| compound | symmetry | case | method | average distance between the defect B atom and 3 neighboring N atoms [angstrom] | smallest bond length r(Si–N) at the defect centre [angstrom] |
|---|---|---|---|---|---|
| wurtzite aluminium nitride | P6₃mc | silicon–boron complex (Si_Al–B_Al), C1-symmetric defect with net charge 0 | RPBE at r2SCAN's lattice | 1.588 | 1.698 |